Computed values

Crystal & Symmetry & Method & E$_f$ [eV/atom] \\
\hline
ZnRu$_2$Mn & No. 166 & PBEsol & 0.1 \\